formula; symmetry; case; theory; result
barium indium oxide Ba7In3O2; I4/mmm, no. 139; wavelength: 555, thickness: 200; r²SCAN+rVV10; "b* value 3; CIELAB chroma C*ab 5; fraction of incident solar radiation absorbed by a flat surface 56 %; daylight transmittance at a film thickness of 200 nm 0.00 %; spectral width of the hyperbolic region 0.00 eV; ΔR between polarizations at 555 nm 3 points"
AcAlO3; Pm-3m; (211) surface; r²SCAN; ionization potential (IP) 6.17 eV
MnGa2S4; I-4; -; r²SCAN; "αV/3 at room temperature (r2SCAN, full QHA) 7.3 10⁻⁶/K; proportion of the positive part of the thermal expansion coefficient α at room temperature cancelled by phonons with Grüneisen parameter γ < 0, from the r2SCAN functional 3 %"
HfS2I2; C2/m; -; r²SCAN+D4; vdW-corrected r2SCAN phonon thermal conductivity κph in the direction of best heat conduction at room temperature 4.2 W m-1 K-1
BeSnAsP; Cc, no. 9; -; TASK; calculated Eg^dir − Eg (TASK) 0.23 eV
Na2Pb(BO3)2; R-3, no. 148; -; r²SCAN; "crystallographic density Dx 4.94 g/cm3; energy above the lowest-energy combination of other phases -9 meV per atom; cohesion energy 5.17 eV atom⁻¹"
strontium magnesium nitride SrMg2N2; P-3m1, no. 164; -; r²SCANh; ΔHf -0.86 eV atom⁻¹
Ti2ZnO; Cmcm; -; r²SCAN; a* − b* -0.4
Ta-Pd compound TaPd; P4/nmm, no. 129; -; r²SCAN; volume 16.4 Å³ per atom
Ba2ZnGe2O7; P-421m, no. 113; -; r²SCAN+U; B0 84 GPa
Ho-Mg-Ni compound Ho2Mg3Ni2; Cmmm, no. 65; (061)-oriented surface, no spin; r²SCAN; γ_surf 1.08 J/m^2
Sb3Te2; R-3m, no. 166; -; r²SCAN; "ratio of the second-largest to the largest principal plasma energy 1; fraction of incident solar radiation absorbed by a flat surface 30 %; daylight transmittance at a film thickness of 10 nm 9 %; localised surface plasmon Q factor (−ε1/ε2) for 633 nm light 0.39; reflectance at 633 nm 73 %; ΔR between polarizations at 633 nm 5 points"